Calculations on a primary Te recoil in Sb2 Te3 (tetradymite structure, bonded to 3 Sb, 140-atom cell at 0 K, at r2SCAN+rVV10's lattice, kicked about 3° off [0001], 53° from pointing at a bonded neighbour, on a line that passes 2.3 Å from the Te atom 3.8 Å ahead, one trajectory after a recoil of 11.9 eV) with r²SCAN molecular dynamics (remark: an atom ends near the limit at which its site counts as vacant) yield a number of vacant Sb sites left of 1 and a number of vacant Te sites left of 0.00.